{"compound": "In2BiSe", "space_group": "Imma, no. 74", "method": "PET-OMat-S (machine-learned potential)", "transverse speed of sound in a polycrystal [km/s]": 1.400, "elastic Debye temperature [K]": 152.7}
{"compound": "K2RuF6", "space_group": "P-3m1", "method": "GGA-PBEsol", "transverse speed of sound in a polycrystal [km/s]": 1.717, "elastic Debye temperature [K]": 233.8}
{"compound": "HgIrF6", "space_group": "R-3, no. 148", "method": "GGA-PBEsol", "transverse speed of sound in a polycrystal [km/s]": 1.058, "elastic Debye temperature [K]": 145.8}
{"compound": "Fe7SnAl4", "space_group": "P-3m1, no. 164", "method": "GGA-PBEsol", "transverse speed of sound in a polycrystal [km/s]": 3.232, "elastic Debye temperature [K]": 463.4}
{"compound": "Cr2RhPt", "space_group": "Cmmm", "method": "GGA-PBEsol", "remark": "not the ground state; doubtful", "transverse speed of sound in a polycrystal [km/s]": 3.660, "elastic Debye temperature [K]": 517.0}
{"compound": "ThSnS3", "space_group": "P2_1/m, no. 11", "method": "GGA-PBEsol", "transverse speed of sound in a polycrystal [km/s]": 2.247, "elastic Debye temperature [K]": 257.7}
{"compound": "InO", "space_group": "Immm, no. 71", "method": "r²SCAN", "transverse speed of sound in a polycrystal [km/s]": 2.111, "elastic Debye temperature [K]": 269.0}
{"compound": "ordered Zn0.5Cd0.5S0.5Se0.25Te0.25", "space_group": "Aem2, no. 39", "method": "Stillinger-Weber (force field)", "transverse speed of sound in a polycrystal [km/s]": 2.533, "elastic Debye temperature [K]": 287.4}
{"compound": "TaCo4Si5", "space_group": "P4/mmm, no. 123", "system": "using the TaCo4Al5 cell parameters", "method": "r²SCAN", "transverse speed of sound in a polycrystal [km/s]": 2.057, "elastic Debye temperature [K]": 300.5}
{"compound": "Co2Pt2Ni3", "space_group": "R-3m", "method": "GGA-PBEsol", "transverse speed of sound in a polycrystal [km/s]": 2.931, "elastic Debye temperature [K]": 424.6}
{"compound": "Ni2CoAl4", "space_group": "P4/mmm, no. 123", "method": "r²SCAN", "transverse speed of sound in a polycrystal [km/s]": 4.181, "elastic Debye temperature [K]": 586.1}
{"compound": "MoCo5Si4", "space_group": "P4/mmm, no. 123", "method": "GGA-PBEsol", "transverse speed of sound in a polycrystal [km/s]": 3.128, "elastic Debye temperature [K]": 474.5}
{"compound": "CoPtNi3Al5", "space_group": "I4/mmm", "method": "MACE-MPA-0 (machine-learned potential)", "transverse speed of sound in a polycrystal [km/s]": 2.895, "elastic Debye temperature [K]": 417.9}
{"compound": "Ga2Al4AsSb5", "space_group": "Pmm2", "method": "GGA-PBEsol", "transverse speed of sound in a polycrystal [km/s]": 2.591, "elastic Debye temperature [K]": 282.6, "hole mass (harmonic mean over directions) [m_e]": 0.132}
{"compound": "TaRh", "space_group": "Pmma, no. 51", "method": "GGA-PBEsol", "transverse speed of sound in a polycrystal [km/s]": 2.343, "elastic Debye temperature [K]": 315.6}
{"compound": "Ta4VFe5", "space_group": "P4/mmm, no. 123", "method": "GGA-PBEsol", "transverse speed of sound in a polycrystal [km/s]": 2.328, "elastic Debye temperature [K]": 328.6}
{"compound": "Mn4P2O9", "space_group": "Pnma, no. 62", "method": "GGA-PBEsol", "transverse speed of sound in a polycrystal [km/s]": 2.888, "elastic Debye temperature [K]": 413.7}
{"compound": "NbW4CrN6", "space_group": "P-6m2", "system": "spins ferromagnetic", "method": "GGA-PBEsol", "transverse speed of sound in a polycrystal [km/s]": 3.674, "elastic Debye temperature [K]": 569.0}
{"compound": "AuZn2", "space_group": "Immm, no. 71", "method": "optB88-vdW", "remark": "doubtful: it relaxed to a cell whose proportions differ from the given one's by over 8%", "transverse speed of sound in a polycrystal [km/s]": 1.484, "elastic Debye temperature [K]": 201.9}
{"compound": "FeCo2Ir2ZnGa2", "space_group": "Imma, no. 74", "method": "MACE-MPA-0 (machine-learned potential)", "transverse speed of sound in a polycrystal [km/s]": 2.513, "elastic Debye temperature [K]": 356.0}
{"compound": "ordered PbS0.25Se0.25Te0.5", "space_group": "Fmmm, no. 69", "method": "PET-OMAD-S (machine-learned potential)", "transverse speed of sound in a polycrystal [km/s]": 1.636, "elastic Debye temperature [K]": 174.5}
{"compound": "Zr2WTi2C5", "space_group": "R3m", "system": "R3m order with 12% unlike pairs", "method": "PET-MAD-S 1.6 (machine-learned potential)", "transverse speed of sound in a polycrystal [km/s]": 4.657, "elastic Debye temperature [K]": 682.9}
{"compound": "V6MnCo", "space_group": "Amm2", "method": "MACE-MPA-0 (machine-learned potential)", "transverse speed of sound in a polycrystal [km/s]": 2.960, "elastic Debye temperature [K]": 426.1}
{"compound": "EuCu2Al", "space_group": "R-3m, no. 166", "method": "GGA-PBEsol", "transverse speed of sound in a polycrystal [km/s]": 2.226, "elastic Debye temperature [K]": 276.3}
{"compound": "Ti2VIr2CoAl2", "space_group": "I222, no. 23", "method": "PET-OMat-S (machine-learned potential)", "transverse speed of sound in a polycrystal [km/s]": 3.162, "elastic Debye temperature [K]": 434.4}
{"compound": "UAgAl", "space_group": "P63/mmc", "method": "GGA-PBEsol", "transverse speed of sound in a polycrystal [km/s]": 2.340, "elastic Debye temperature [K]": 291.1}
{"compound": "NaLi2Ba3SbBi2", "space_group": "Imm2", "method": "SevenNet-l3i5 (machine-learned potential)", "transverse speed of sound in a polycrystal [km/s]": 1.460, "elastic Debye temperature [K]": 148.8}
{"compound": "W2Mn3Au", "space_group": "P6_3/mmc, no. 194", "method": "GGA-PBEsol", "transverse speed of sound in a polycrystal [km/s]": 2.182, "elastic Debye temperature [K]": 311.2}
{"compound": "LaCoAs", "space_group": "I4_1md, no. 109", "system": "using the LaPtAs cell parameters", "method": "r²SCAN", "transverse speed of sound in a polycrystal [km/s]": 2.642, "elastic Debye temperature [K]": 306.9}
{"compound": "Ti3WRu3Co", "space_group": "P4mm, no. 99", "method": "r²SCAN", "transverse speed of sound in a polycrystal [km/s]": 3.341, "elastic Debye temperature [K]": 458.2}
{"compound": "Pt2Ni2AgRu3", "space_group": "P1", "method": "PET-OMat-S (machine-learned potential)", "transverse speed of sound in a polycrystal [km/s]": 2.598, "elastic Debye temperature [K]": 359.4}
{"compound": "InAl4N4As", "space_group": "I-4, no. 82", "method": "GGA-PBEsol", "transverse speed of sound in a polycrystal [km/s]": 4.149, "elastic Debye temperature [K]": 581.5}